According to derived from HSE06, and from the study of doping limits (r2SCAN+rVV10, against HSE06's band edges), Li2ZnSe2 (lithium zinc selenide) (P42/nmc) has an energy difference between the n-type and p-type doping limits of 1.00 eV.
According to derived from HSE06, and from the study of doping limits (r2SCAN+rVV10, against HSE06's band edges), Li2MgSnSe4 (lithium magnesium tin selenide) (I-42m) has an energy difference between the n-type and p-type doping limits of 1.04 eV.
According to derived from HSE06, and from the study of doping limits (r2SCAN, against HSE06's band edges), KSi (P-43n) has an energy difference between the n-type and p-type doping limits of 1.79 eV.
According to derived from HSE06, and from the study of doping limits (r2SCAN, against HSE06's band edges), ordered Mg0.5Zn0.5O (P3m1) has an energy difference between the n-type and p-type doping limits of 4.39 eV.
According to derived from HSE06, and from the study of doping limits (r2SCAN, against HSE06's band edges), Li2Zn3SnS6 (lithium zinc tin sulfide) (P-421m) has an energy difference between the n-type and p-type doping limits of 0.53 eV.
According to derived from HSE06, and from the study of doping limits (r2SCAN+rVV10, against HSE06's band edges), Li2ZnGeSe4 (I-4) has an energy difference between the n-type and p-type doping limits of 1.27 eV.
According to derived from HSE06, and from the study of doping limits (r2SCAN, against HSE06's band edges), Zn5I2O12 (P312) has an energy difference between the n-type and p-type doping limits of 0.14 eV.
According to derived from HSE06, and from the study of doping limits (r2SCAN, against HSE06's band edges), enargite-type Cu3PS4 has an energy difference between the n-type and p-type doping limits of 2.32 eV.
According to derived from HSE06, and from the study of doping limits (r2SCAN, against HSE06's band edges), chalcopyrite MgSiP2 (I-42d) has an energy difference between the n-type and p-type doping limits of 2.14 eV.
According to derived from HSE06, and from the study of doping limits (r2SCAN, against HSE06's band edges), ordered Na0.5Li2.5Ga3.5Al0.5SbTe6 (P1) has an energy difference between the n-type and p-type doping limits of 0.62 eV.
At the derived from HSE06, and from the study of doping limits (r2SCAN, against HSE06's band edges) level, perovskite LaRhO3 shows an energy difference between the n-type and p-type doping limits of 3.05 eV.
At the derived from HSE06, and from the study of doping limits (r2SCAN, against HSE06's band edges) level, Zn4PS2Br (Pmn21) shows an energy difference between the n-type and p-type doping limits of 0.64 eV.
According to derived from HSE06, and from the study of doping limits (r2SCAN, against HSE06's band edges), Sc2CO (R-3m) has an energy difference between the n-type and p-type doping limits of 0.83 eV.
At the derived from HSE06, and from the study of doping limits (r2SCAN, against HSE06's band edges) level, Na2AgZn2TaO6 (C2/m) shows an energy difference between the n-type and p-type doping limits of 0.07 eV.
According to derived from HSE06, and from the study of doping limits (r2SCAN, against HSE06's band edges), Zn2Ga2S5 (zinc gallium sulfide) (C2) has an energy difference between the n-type and p-type doping limits of 1.39 eV.
At the derived from HSE06, and from the study of doping limits (r2SCAN+rVV10, against HSE06's band edges) level, Na2CaCu2Si2Se6 (C2) shows an energy difference between the n-type and p-type doping limits of 0.61 eV.
At the derived from HSE06, and from the study of doping limits (r2SCAN+rVV10, against HSE06's band edges) level, Li3In3SiTe4Se4 (Pc) shows an energy difference between the n-type and p-type doping limits of 0.47 eV.
According to derived from HSE06, and from the study of doping limits (r2SCAN+rVV10, against HSE06's band edges), Li2ZnSiTeSe3 (Pmn21) has an energy difference between the n-type and p-type doping limits of 0.59 eV.
At the derived from HSE06, and from the study of doping limits (r2SCAN+rVV10, against HSE06's band edges) level, Na4P2Se6 (P21/c) shows an energy difference between the n-type and p-type doping limits of 1.01 eV.
At the derived from HSE06, and from the study of doping limits (r2SCAN+rVV10, against HSE06's band edges) level, Y2ZnSe4 (yttrium zinc selenide) (Pnma) shows an energy difference between the n-type and p-type doping limits of 2.07 eV.
According to derived from HSE06, and from the study of doping limits (r2SCAN, against HSE06's band edges), AgMg6ScS8 (silver magnesium scandium sulfide) (Fm-3m) has an energy difference between the n-type and p-type doping limits of 0.11 eV.
According to derived from HSE06, and from the study of doping limits (r2SCAN+rVV10, against HSE06's band edges), Li4ZnGe2Te3S4 (C2) has an energy difference between the n-type and p-type doping limits of 0.66 eV.
According to derived from HSE06, and from the study of doping limits (r2SCAN+rVV10, against HSE06's band edges), Na2Mg4GaAlTe8 (P1) has an energy difference between the n-type and p-type doping limits of 0.48 eV.
According to derived from HSE06, and from the study of doping limits (r2SCAN, against HSE06's band edges), AgMg2GaSe4 (silver magnesium gallium selenide) (Pmn21) has an energy difference between the n-type and p-type doping limits of 1.30 eV.
At the derived from HSE06, and from the study of doping limits (r2SCAN+rVV10, against HSE06's band edges) level, ZnIn10Al8SiP20 (P1) shows an energy difference between the n-type and p-type doping limits of 0.63 eV.